DFT results

DD-PBE0 gives a-InGaZnO₄ (cooled at 3 K/ps) with interstitial H (Fermi energy at EC, chemical potential set by ½H₂) (remark: a learned potential made the glass; the activation energy is too high, to judge by measurements) a SD over samples of E_f,min + Em,LR, q = +1 of 0.07 eV. r2SCAN gives amorphous indium gallium zinc oxide (In:Ga:Zn = 5:1:3 in atomic ratio) with interstitial hydrogen (Fermi energy at EC, chemical potential set by ½H₂) (remark: a learned potential made the glass; the activation energy is too high, to judge by measurements) a SD over samples of E_f,min + Em,LR, q = +1 of 0.07 eV. HISS gives hydrogen interstitial (H_i) in amorphous Ga-Zn oxide with Ga:Zn = 2:1 (Fermi energy at EC, chemical potential set by ½H₂) (remark: a learned potential made the glass; the activation energy is too high, to judge by measurements) a SD over samples of E_f,min + Em,LR, q = +1 of 0.21 eV. r2SCAN predicts that interstitial H in amorphous Ga2O3 (Fermi level at the conduction band minimum, against ½H2) (remark: a learned potential made the glass; the activation energy is too high, to judge by measurements) has a SD over samples of E_f,min + Em,LR, q = +1 of 0.08 eV. HISS predicts that amorphous indium gallium zinc oxide (In:Ga:Zn = 1:4:1 in atomic ratio) with interstitial hydrogen (Fermi energy at EC, chemical potential set by ½H₂) (remark: a learned potential made the glass; the activation energy is too high, to judge by measurements) has a SD over samples of E_f,min + Em,LR, q = +1 of 0.18 eV. r2SCAN predicts that hydrogen interstitial (H_i) in amorphous Ga-Zn oxide with Ga:Zn = 1:1 (Fermi energy at EC, chemical potential set by ½H₂) (remark: a learned potential made the glass; the activation energy is too high, to judge by measurements) has a SD over samples of E_f,min + Em,LR, q = +1 of 0.05 eV. HISS predicts that amorphous indium gallium zinc oxide (In:Ga:Zn = 1:1:2 in atomic ratio) with interstitial hydrogen (Fermi energy at EC, chemical potential set by ½H₂) (remark: a learned potential made the glass; the activation energy is too high, to judge by measurements) has a SD over samples of E_f,min + Em,LR, q = +1 of 0.07 eV. DD-PBE0 gives an O vacancy in amorphous In2O3 (Fermi level at the conduction band minimum, against ½O2) (remark: a learned potential made the glass; not checked against measurements) a SD over samples of E_f,min + Em,LR, q = +2 of 0.28 eV. r2SCAN predicts that oxygen vacancy in amorphous mixed Ga–Zn oxide, metal ratio Ga:Zn = 1:5 (Fermi energy at EC, chemical potential set by ½O₂) (remark: a learned potential made the glass; not checked against measurements) has a SD over samples of E_f,min + Em,LR, q = +2 of 0.32 eV. HSE06 predicts that amorphous indium gallium zinc oxide (In:Ga:Zn = 4:1:1 in atomic ratio) with interstitial hydrogen (Fermi energy at EC, chemical potential set by ½H₂) (remark: a learned potential made the glass; the activation energy is too high, to judge by measurements) has a SD over samples of E_f,min + Em,LR, q = +1 of 0.07 eV. HSE06 (relaxed in HSE06) gives V_O defect in amorphous In-Ga-Zn oxide, In/Ga/Zn = 1/3/2 (Fermi energy at EC, chemical potential set by ½O₂) (remark: a learned potential made the glass; not checked against measurements) a SD over samples of E_f,min + Em,LR, q = +2 of 0.18 eV. r2SCAN predicts that amorphous indium gallium zinc oxide (In:Ga:Zn = 2:1:3 in atomic ratio) with interstitial hydrogen (Fermi energy at EC, chemical potential set by ½H₂) (remark: a learned potential made the glass; the activation energy is too high, to judge by measurements) has a SD over samples of E_f,min + Em,LR, q = +1 of 0.10 eV.